| Formula | Symmetry | Method | Result |
|---|---|---|---|
| TlAl(SO4)2 | R-3m | r²SCAN+rVV10 | total magnetic moment per atom 0.00 μ_B/atom |
| hexagonal CsYO₂ | No. 194 | r²SCAN+rVV10 | elastic shear modulus 46 GPa; Young's modulus (Y) 118 GPa |
| triclinic Ba₃Pt₃F₁₆ | No. 2 | r2SCAN meta-GGA | volume 15.2 Å3/atom |
| cubic Mg₆NiO₈ | No. 225 | r²SCAN+U | ρ 3.82 g/cm3 |